Computed values

Ba2TeO (P4/mmm) by SCAN (remark: doubtful: it includes the strain energy of another functional's geometry) → energy of mixing from BaO and BaTe in the Fm-3m structure 565.7 meV/atom